crystal & space group & case & functional & mean H–Zr distance (defect H to 2 Zr neighbours) [angstrom] \\
\hline
monoclinic O$_2$Zr & P2$_1$/c & (H$_{i}$ + Hf$_{Zr}$) complex, defect charge -1, C1 point symmetry & RPBE at r2SCAN's lattice & 2.007 \\